{"compound": "SnCd₃S₄", "space_group": "P4/mmm", "system": "antimony-for-sulfur substitution (next to 5 Cd and 1 Sn), 1 out of 16", "method": "r2SCAN-L", "density of states N(E) averaged over approximately E_F ± 0.4 eV [states/eV per atom]": 0.128}
{"compound": "Co7Ga", "space_group": "Fm-3m", "system": "Zn substituting for Ga, 1 in 4", "method": "PBEsol", "density of states N(E) averaged over approximately E_F ± 0.4 eV [states/eV per atom]": 1.384, "spin polarization near E_F [%]": -57.26, "total magnetic moment per cell [μ_B]": 40.03, "max. atomic spin moment m_s [μ_B]": 1.507}
{"compound": "AlCuAg₂Sc₄", "space_group": "R3̄m", "system": "gold-for-silver substitution, 1 out of 8", "method": "PBEsol", "density of states N(E) averaged over approximately E_F ± 0.4 eV [states/eV per atom]": 0.878}
{"compound": "CuMgSb", "space_group": "Cmc2₁", "method": "TASK", "density of states N(E) averaged over approximately E_F ± 0.4 eV [states/eV per atom]": 0.041}